Calculated properties

DFT-r2SCAN gives Mg2ZrRh4Ge (P4/mmm) an average DOS within approximately ±0.2 eV of the Fermi level of 0.255 states/eV per atom. DFT-HSE06 predicts that BaPd2Sb2 (C2/m, monoclinic) (at p = 3 GPa) has an average DOS within approximately ±0.2 eV of the Fermi level of 0.343 states/eV per atom.